Simulation summary

| formula | symmetry | system | theory | remark | result |
|---|---|---|---|---|---|
| beryllium-doped wurtzite ZnO (25% of cation sites) | - | (0001) film, -3% biaxial strain, one Zn36Be12O48 SQS | r²SCAN | not checked against measurements | static permittivity perpendicular to c (at fixed strain) 7.98; static permittivity along c (at fixed strain) 9.58 |
| clean platinum (111) surface | - | reaction Ru(chd)(CO)3 → Ru(chd)(CO)2* + CO* (Ru(chd)(CO)3 = tricarbonyl(1,3-cyclohexadiene)ruthenium), 1.07 nm² periodic slab, gas held at 10 Pa | transition-state theory on optB88-vdW//r2SCAN+rVV10 | r2SCAN+rVV10 missed its lab check on sticking probabilities; a lower path may exist; its electronic state is in doubt | log10 of the reverse rate constant in s⁻¹ (250 °C) 4.1; log10 of the reaction probability per collision (250 °C) 0.0 |
| gaseous Ir(PF3)⁺ | - | triplet, cation of: (trifluorophosphine)iridium | B2GP-PLYP-D3(BJ)//ωB97X-D3(BJ) | the singlet is spin-contaminated, so the true gap is probably about twice this | electronic energy of the singlet relative to the triplet 0.25 eV |
| monoclinic ZrO2 | P21/c | Si at the Zr position, charge-state-specific ground-state geometry | HSE | the supercell may bias an open shell's anisotropy; not checked against measurements | transition level above the valence band top at a hydrostatic volume change of -1.5% (+1/0) 0.726 eV; transition level above the valence band top at a hydrostatic volume change of +1.5% (+1/0) 0.875 eV; transition level above the valence band top at +2% biaxial strain in the (001) plane (+1/0) 0.658 eV; transition level above the valence band top at -1% strain under uniaxial stress along [100] (+1/0) 0.748 eV; transition level above the valence band top at +1% strain under uniaxial stress along [100] (+1/0) 0.869 eV |